Computed values

With r2SCAN+rVV10, we obtain for the etch step (*O)2(*SiCl)SiCl + Cl(g) → (*O)2SiCl2 + *SiCl• (Cl• breaking the Si-Si dimer bond; O inserted in two of its back bonds) on Si(100)-(2×1), with one Cl on each dimer atom (1.18 nm² cell) (remark: this method missed its lab check on barriers; a lower path may exist; semilocal DFT tends to lower or remove radicals' barriers) an activation barrier relative to the adsorbed state of 0.36 eV.

With RPBE//r2SCAN+rVV10, we obtain for the etch step (*N)2(*NH)GeF + HCl(g) → (*N)2GeClF···*NH2 (HCl adding across the Ge-N back bond (to *NH); Ge in place of the reacting Si atom) on β-Si₃N₄(0001) (NH₂: 6.0 nm⁻², NH: 6.0 nm⁻²) (1.50 nm² supercell) (remark: r2SCAN+rVV10 missed its lab check on barriers; a higher saddle may lie on the way; a proton is already shared or passed in the adsorbed state) an activation barrier relative to the adsorbed reactants of 1.25 eV.